DFT results

Crystal	Symmetry	Method	Result
Mn2PtAg	P4/mmm	DFT (r2SCAN)	magnetic moment 0.00 μB per atom
rhombohedral calcium magnesium tin nitride (CaMgSn2N4)	R-3m, rhombohedral	hybrid DFT (HSE06)	calculated least direct gap 2.99 eV; calculated band gap with spin-orbit coupling 2.95 eV